| Compound | Symmetry | Case | Functional | γ_surf [J m-2] |
|---|---|---|---|---|
| monoclinic ZrTi2Nb6(100) surface | C2/m | d_slab = 9.6 Å | r2SCAN | 2.5 |
| LaOBr | P4/nmm | (100) surface, 12.3 Å film | r2SCAN | 0.7 |